Calculated properties

* monoclinic NaSr$_{3}$GaSbAsTe$_{2}$ (P2$_{1}$/c, no. 14): HSE06 computed least direct gap 1.68 eV, computed band gap with spin-orbit coupling 1.52 eV
* tetragonal NaAlGe$_{2}$P$_{4}$ (I$\bar{4}$, no. 82): r2SCAN formation energy -0.20 eV per atom
* orthorhombic ZnSiN$_{2}$ (Pna2$_{1}$, no. 33): r2SCAN electronic permittivity by r2SCAN 4.79
* Zn2NiWRe2O14 (P-31c, no. 163): HSE06 computed band gap with spin-orbit coupling 2.73 eV
* monoclinic rubidium tantalum vanadium oxide Rb$_{6}$Ta$_{5}$V$_{5}$O$_{28}$ (Pm, no. 6): r2SCAN density 5.67 g/cm³, energy above competing phases 15 meV/atom, cohesive energy 6.10 eV/atom
* Pb15Zr16PoO48 (P1): r2SCAN bulk modulus 93 GPa
* tetragonal Ba$_{4}$Sm$_{2}$Cu$_{5}$TaO$_{14}$(101) surface (P4/mbm, no. 127): r2SCAN surface energy 1.27 J/m²
* orthorhombic La$_{3}$Ge$_{2}$Si (Cmcm, no. 63): r2SCAN density 6.15 g/cm³, energy above competing phases 13 meV/atom, cohesive energy 4.93 eV/atom, states at Fermi level 0.64 per eV per atom